Within scalar-relativistic ωB97M-V, the isolated neutral Si–Rb diatomic system (lowest-energy electronic solution found, head-on encounter, energy as E_CM) (remark: not checked against measurements) is found to have a closest-approach distance at 1 eV of 2.221 Å, a closest-approach distance at 3 eV of 1.973 Å, a closest-approach distance at 10 eV of 1.642 Å, a closest-approach distance at 30 eV of 1.347 Å, a closest-approach distance at 100 eV of 1.032 Å and a closest-approach distance at 300 eV of 0.744 Å.
Within r²SCAN+rVV10, ferroelectric orthorhombic (Pca2_1) HfO2(001) sandwiched between short-circuited Co-terminated CoSi2(001) electrodes (8 cation planes thick, fluorite-type CoSi2 strained to fit the film, abrupt single-domain model, polarization counted from cubic fluorite, at the interface that the polarization points toward) (remark: not checked against measurements; the electrode is strained by up to 5.6%) is found to have a number of contacts per unit area between film O and electrode Co atoms of 7.6 per nm², a minimum distance between O in the film and Co in the electrode of 1.91 Å, an avg. contact length, film O to electrode Co of 1.91 Å, a number of contacts per unit area between film Hf and electrode Co atoms of 30.6 per nm², a minimum distance between Hf in the film and Co in the electrode of 2.89 Å and an avg. contact length, film Hf to electrode Co of 3.12 Å.